We ran PBEsol on a Na substitutional on Sr (Na_Sr) (8-fold site) in orthorhombic Sr₃PdP₄ (space group No. 71) (1 out of 12) and found that its D(E) averaged from about 0.4 eV below to about 0.4 eV above E_F is 0.308 states/eV per atom.

When the (100) facet of orthorhombic WGe₂ (tungsten digermanide) (space group No. 62) (film thickness 9.5 Å) is calculated with PBEsol, the D(E) averaged from about 0.2 eV below to about 0.2 eV above E_F is 0.635 states/eV per atom.

When monoclinic ordered Cd₀.₇₅Hg₀.₂₅S₀.₇₅Se₀.₂₅ (010) (space group No. 8) (film thickness 4.2 Å) is calculated with r²SCAN+D4 (remark: doubtful: it includes the strain energy of another functional's geometry), the specific surface energy is 0.4 J/m2.

When hexagonal URhSn (space group No. 189) is calculated with PBEsol, the unit-cell parameter a is 7.213 Å and the c is 4.038 Å. In the lab, it shows a = 7.365, c = 3.993 Å (Fe2P type, X-ray diffraction).

We ran HSE03 on a Co substitutional on Pt (Co_Pt) (site 1 of 2) in monoclinic YRh₂Pt (space group No. 12) (1 out of 9) and found that its D(E) averaged from about 0.4 eV below to about 0.4 eV above E_F is 0.525 states/eV per atom, its near-E_F spin polarization is -1.70 %, its total spin moment per cell is 1.548 μB and its highest spin moment of any atom is 2.178 μB.

We ran PBEsol on a neutral As vacancy (V_As) in hexagonal ordered BaAgAs₀.₅Sb₀.₅ (space group No. 187) (vs. pure elements, 24 atoms/cell) and found that its energy of formation is 3.0 eV.

We ran MACE-MPA-0 (machine-learned potential) on orthorhombic HfGe (110) (space group No. 63) (film thickness 10.4 Å) and found that its specific surface energy is 1.9 J/m2.

We ran HSE06 on the (110) surface of Ba5AuAg4 (space group P4/mmm) (11.3 Å film) (remark: doubtful: it includes the strain energy of another functional's geometry) and found that its specific surface energy is 0.4 J/m2.

We ran r2SCAN on the (10-10) surface of PdNiGe (space group P-62m) (10.8 Å film) and found that its calculated energy gap is 0.0 eV.

When Zn3Ga5 (space group R-3m) is calculated with MACE-MPA-0 (machine-learned potential), the formation energy is 0.0 eV/atom.

We ran r2SCAN on a Br substitutional on Te (Br_Te) (next to 2 Mo and 1 Re) in orthorhombic Mo₂VReTe₈ (space group No. 25) (doped with 6.25% bromine) and found that its D(E) averaged from about 0.4 eV below to about 0.4 eV above E_F is 0.318 states/eV per atom, its near-E_F spin polarization is -23.75 %, its total spin moment per cell is 2.409 μB and its highest spin moment of any atom is 1.270 μB.

When tetragonal MgSc₂Sn₂ (100) (space group No. 127) (film thickness 3.7 Å) is calculated with r²SCAN+rVV10, the work function is 3.9 eV.

We ran HSE06 on orthorhombic Zr₃SiN (100) (space group No. 63) (film thickness 6.9 Å) and found that its calculated energy gap is 0.0 eV.

We ran AM05 on a Ga substitutional on Sn (Ga_Sn) in hexagonal RbSnBi (space group No. 186) (1 out of 8) (remark: doubtful) and found that its total spin moment per cell is 0.096 μB and its highest spin moment of any atom is 0.043 μB.

We ran HSE06 on the (101) surface of Ba3Sr4 (space group I4/mmm) (14.2 Å film) and found that its calculated energy gap is 0.0 eV.

We ran r2SCAN on a Ta substitutional on Nb (Ta_Nb) (next to 12 Al) in orthorhombic Ti₃Nb₃Al₁₀ (space group No. 65) (1 out of 6) and found that its unit-cell parameter a is 7.832 Å, its lattice constant b is 16.64 Å, its c is 3.911 Å, its mean distance between the dopant and its 12 nearest neighbours is 2.836 Å and its change in average atomic volume is -0.071 %.